First-principles data

At the r²SCAN level, RuSi (ruthenium silicide) (Pm3̄m, #221) (isotropic in-plane tensile strain, (100) orientation, out-of-plane lattice spacing optimized) (remark: past the first instability in r2SCAN) shows a relative volume change at 8% biaxial strain of 12.9 %, a relative volume change at 10% biaxial strain of 16.3 %, a relative volume change at 12% biaxial strain of 19.7 %, a relative volume change at 14% biaxial strain of 22.5 % and a relative volume change at 16% biaxial strain of 24.4 %. At the r²SCAN level, RhAl (Pm-3m) (in tension along [110], other stresses relaxed) shows a ΔV/V0 at 1% tensile strain of 0.5 %, a ΔV/V0 at 2.5% tensile strain of 1.3 %, a ΔV/V0 at 5% tensile strain of 2.7 % and a ΔV/V0 at 7.5% tensile strain of 4.2 %. According to r²SCAN, N2 O1 Si2 (Cmc2₁, #36) (Si2N2O-type (a > b > c), shear in the [001] direction on the (100) plane, remaining stresses relaxed to zero) has a relative volume change at 1.4% shear strain of 0.0 %, a relative volume change at 3.5% shear strain of 0.0 %, a relative volume change at 7% shear strain of -0.2 %, a relative volume change at 10.5% shear strain of -0.4 %, a relative volume change at 14% shear strain of -0.6 % and a relative volume change at 17.5% shear strain of -1.0 %. According to r²SCAN, VSi₂ (vanadium silicide) (P6₂22, #180) (C40 phase, pure shear stress on the (0001) plane in the [1̄21̄0] direction) has a relative volume change at 19.2% shear strain of 0.8 %, a relative volume change at 20.1% shear strain of 0.9 %, a relative volume change at 21% shear strain of 0.9 % and a relative volume change at 24.5% shear strain of 1.7 %. At the r²SCAN level, NiSi₂ (nickel silicide) (Fm3̄m, #225) (fluorite structure, uniaxial tension along [110], all other stress components relaxed) shows a ΔV/V0 at 1% tensile strain of 0.3 %, a ΔV/V0 at 2.5% tensile strain of 0.8 %, a ΔV/V0 at 5% tensile strain of 1.5 %, a ΔV/V0 at 7.5% tensile strain of 2.3 %, a ΔV/V0 at 10% tensile strain of 3.6 % and a ΔV/V0 at 12.5% tensile strain of 5.0 %. At the r²SCAN level, AlAs (aluminum arsenide) (F4̄3m, #216) (relaxed (111)[112̄] shear, constant hydrostatic P = 8 GPa, stress and strain measured from the pressurized state) shows a relative volume change at 21% shear strain of -1.6 %, a relative volume change at 24.5% shear strain of -2.2 %, a relative volume change at 28% shear strain of -2.9 %, a relative volume change at 31.5% shear strain of -3.8 %, a relative volume change at 35% shear strain of -4.7 % and a relative volume change at 38.5% shear strain of -5.8 %. At the r²SCAN level, CoAl (Pm-3m) (in shear on (110) along [1-11], other stresses relaxed) (remark: run without spin, though a magnetic state lies lower at the highest stress) shows a relative volume change at 21% shear strain of 2.0 %, a relative volume change at 24.5% shear strain of 2.5 %, a relative volume change at 28% shear strain of 3.0 % and a relative volume change at 31.5% shear strain of 3.4 %. At the r²SCAN level, CdTe (F-43m) (in compression along [100], other stresses relaxed) shows a ΔV/V0 at a compressive strain of 0.8% of -0.2 %, a ΔV/V0 at a compressive strain of 2% of -0.4 %, a ΔV/V0 at a compressive strain of 4% of -0.8 %, a ΔV/V0 at a compressive strain of 6% of -1.2 %, a ΔV/V0 at a compressive strain of 8% of -1.7 % and a ΔV/V0 at a compressive strain of 10% of -2.2 %. At the r²SCAN level, GaN (gallium nitride) (F4̄3m, #216) (tensile loading in the [111] direction, uniaxial stress state) shows a ΔV/V0 at 1% tensile strain of 0.7 %, a ΔV/V0 at 2.5% tensile strain of 1.7 %, a ΔV/V0 at 5% tensile strain of 3.4 %, a ΔV/V0 at 7.5% tensile strain of 5.4 %, a ΔV/V0 at 10% tensile strain of 7.4 % and a ΔV/V0 at 12.5% tensile strain of 9.7 %. At the r²SCAN level, Si (P6₃/mmc, #194) (hexagonal-diamond structure, in tension along [0001], other stresses relaxed) shows a ΔV/V0 at 15% tensile strain of 12.2 %, a ΔV/V0 at 17.5% tensile strain of 14.3 %, a ΔV/V0 at 20% tensile strain of 16.4 % and a ΔV/V0 at 22.5% tensile strain of 18.8 %. According to r²SCAN, an ordered alloy with Ti substituting for 1 of 16 Ru atoms in Ru (P6₃/mmc, #194) (neutral Ru₁₅Ti supercell, space group P6̄m2, uniaxial tension along [0001], all other stress components relaxed) (remark: run without spin, though a magnetic state lies lower at the highest stress) has a ΔV/V0 at 15% tensile strain of 8.6 %. At the r²SCAN level, Ag (Fm3̄m, #225) (tensile loading in the [100] direction, uniaxial stress state) (remark: past the first instability in r2SCAN) shows a ΔV/V0 at 42.5% tensile strain of 23.4 %.